When Ni_{Si} in 4H-SiC (P6_3mc) (4H polytype, charge -2, spin 1, on the hexagonal site of Si, about C3v symmetry, nucleus: Si with 4 C at 1.81 to 1.91 Å, 3.05 Å from the atom with the most spin, mean of 3 alike) is calculated with PBEsol on HSE06 geometries, the spin-up minus spin-down electron count in the atom's Voronoi cell is 0.010 electrons.
When C_{i}–Pt_{Si} in Si (charge +1, spin 1/2, about Cs symmetry, nucleus: Si with 1 C at 1.81 Å and 3 Si at 2.34 to 2.39 Å, 1.81 Å from the atom with the most spin) is calculated with DD-PBE0 on HSE06 geometries, the spin-up minus spin-down electron count in the atom's Voronoi cell is 0.017 electrons.
When W_{Hf} in monoclinic HfO2 (P2_1/c) (charge -2, spin 1, about C1 symmetry, nucleus: W with 6 O at 2.03 to 2.36 Å, part of the defect and with the most spin) is calculated with HSE (remark: this charge is never the stable one), the spin-up minus spin-down electron count in the atom's Voronoi cell is 1.564 electrons, the integrated s spin density inside the atomic PAW sphere is 0.086 electrons, the integrated p spin density inside the atomic PAW sphere is 0.003 electrons, the d-orbital spin population in the atom's PAW sphere is 1.439 electrons and the f component of the site's PAW-sphere spin magnetisation is 0.001 electrons.
When Pt_{i} in alpha-quartz SiO2 (charge +1, spin 1/2, about C2 symmetry, nucleus: Si with 4 O at 1.59 to 1.68 Å, 2.92 Å from the atom with the most spin, mean of 2 alike) is calculated with PBEsol on HSE06 geometries, the spin-up minus spin-down electron count in the atom's Voronoi cell is 0.001 electrons.